Within ωB97X-D3(BJ), the gas-phase oxidative addition Pt(CH3)2(CO)2 + CH3CH2I → Pt(C2H5)(CH3)2I(CO)2 is found to have a C-I distance (broken bond, in the product) of 3.47 Å, a C-I Mayer bond order (broken bond, in the product) of 0.02, a Pt-C distance (new bond in the product) of 2.08 Å, a Pt-C Mayer bond order (new bond in the product) of 0.85, a Pt-I distance (new bond in the product) of 2.70 Å and a Pt-I Mayer bond order (new bond in the product) of 0.67.